First-principles data

gaseous GeOCl2, name: dichlorooxogermanium; binary-encounter-Bethe (BEB) theory on G0W0 levels//ωB97X-D3(BJ) (remark: not checked against measurements); electron energy at the peak of the ionization cross section 74 eV